First-principles data

When substitutional gold on the indium site in cubic InTi₃ [Pm-3m] (1 in 8) is calculated with HSE12s, the density of states within about 0.4 eV of the Fermi level is 0.900 states/eV per atom.
When Ti substituting for Co in hcp Co [P63/mmc] (2.78% Ti) is calculated with r2SCAN meta-GGA (remark: doubtful), the density of states within about 0.4 eV of the Fermi level is 0.845 states/eV per atom, the spin polarisation near the Fermi level is -66.33 %, the net spin moment of the cell is 58.69 μB and the largest spin moment on one atom is 1.861 μB.
When substitutional cadmium on the zinc site in trigonal CuYZn [P31m] (1 in 9) is calculated with r2SCAN meta-GGA, the density of states within about 0.4 eV of the Fermi level is 0.658 states/eV per atom.
We ran r2SCAN meta-GGA on a neutral Ge-on-Ti antisite (next to 3 Ge, 3 Si and 2 Ti) in Ti10Ge3Si3 [Amm2] (32-atom cell) and found that its density of states within about 0.4 eV of the Fermi level is 0.672 states/eV per atom.
We ran DFT (PBEsol) on a neutral cobalt-on-molybdenum antisite defect (next to 2 Co, 10 Mo and 2 Ti) in monoclinic CoMo₆Ti [C2/m] (24-atom cell) and found that its density of states within about 0.4 eV of the Fermi level is 0.969 states/eV per atom, its spin polarisation near the Fermi level is -6.17 %, its net spin moment of the cell is 5.413 μB and its largest spin moment on one atom is 1.315 μB.
We ran HISS on fcc Fe [Fm-3m] and found that its density of states within about 0.4 eV of the Fermi level is 0.518 states/eV per atom, its spin polarisation near the Fermi level is -60.80 % and its largest spin moment on one atom is 3.251 μB. In experiments on it, the ordered moment is 0.7 μB (γ (fcc), for Fe, approximate, metastable γ-Fe at low temperature).
We ran mBEEF on substitutional yttrium on the lanthanum site (12-fold site) in orthorhombic Al₃La₂Zn₂ [Cmcm] (25% Y) and found that its density of states within about 0.4 eV of the Fermi level is 0.492 states/eV per atom.
We ran rev-vdW-DF2 on Zn substituting for Mg in Mg2Pt9Ag [P4/mmm] (1 in 4) and found that its density of states within about 0.4 eV of the Fermi level is 0.792 states/eV per atom.
We ran rev-vdW-DF2 on tetragonal Se₄Ti₅ [I4/m] and found that its density of states within about 0.4 eV of the Fermi level is 0.787 states/eV per atom.
We ran HSE06 hybrid DFT on the neutral titanium vacancy in hexagonal NTi₃ [P6₃22] (24-atom cell) and found that its density of states within about 0.4 eV of the Fermi level is 0.482 states/eV per atom.
When rhombohedral Ir₃Nb [R-3m] is calculated with DFT-LDA, the density of states within about 0.4 eV of the Fermi level is 0.435 states/eV per atom.
We ran TM on W substituting for V in VCr2AlB4 [Pmmm] (1 in 4) and found that its density of states within about 0.4 eV of the Fermi level is 0.378 states/eV per atom.
We ran AM05+U on Yb2GdIn3 [P-3m1] (remark: 4f moments left out) and found that its density of states within about 0.4 eV of the Fermi level is 0.512 states/eV per atom, its spin polarisation near the Fermi level is 3.68 % and its largest spin moment on one atom is 6.983 μB.
We ran DFT-LDA on tetragonal BiIn₄Sb₃ [I4mm] and found that its density of states within about 0.4 eV of the Fermi level is 0.339 states/eV per atom.
When a neutral Zn-on-Pt antisite in RhPt2Zn [Cmmm] (32-atom cell) is calculated with r2SCAN meta-GGA, the density of states within about 0.4 eV of the Fermi level is 0.695 states/eV per atom.
When tetragonal Cu₄Ni₂Sc [I4/mmm] is calculated with r2SCAN meta-GGA, the density of states within about 0.4 eV of the Fermi level is 0.636 states/eV per atom.